Simulation summary

When Sr₂Y₂AgAuSe₆ (space group Amm2, orthorhombic) is calculated with r²SCAN-L, the directional harmonic mean hole mass ⟨1/mh*⟩⁻¹ is 0.479 m_0 and the enthalpy of mixing ΔH_mix from the Cmcm end members SrYAgSe₃ and SrYAuSe₃ is -0.538 meV/atom. When CaZrO₃ (calcium zirconium oxide) (space group R3̄, rhombohedral) is calculated with LDA (remark: doubtful), the directional harmonic mean hole mass ⟨1/mh*⟩⁻¹ is 2.494 m_0.